1. TiW(110) [bcc (110)]/AlSb(110) interface: r²SCAN+rVV10 with HSE06 band edges (remark: this method failed a lab check: a barrier's change between two metals on one substrate) electron barrier 0.673 eV, hole barrier 0.881 eV